First-principles data

MgGa in Cmcm, #63; linear response in PBEsol; EPC constant λ 0.42